First-principles data

Q: What does rev-vdW-DF2 give for the band of the bend of OH bonded to Hf and Si (mixed with the Si-O stretch of O bonded to Hf and Si; 2 modes per cell) at the reacting site after the step O-HfCl3* + MeNH2 → O-HfCl2(NHMe)* + HCl (earlier: HfCl4 binds at O-H and loses Cl as HCl) on α-cristobalite SiO2(101) with 4.9 single silanols per nm² (1.6 nm² cell) (remark: such values missed their lab check in r2SCAN+rVV10; the product may have lower forms)?
A: The harmonic wavenumber (intensity-weighted mean) is 1004 cm-1.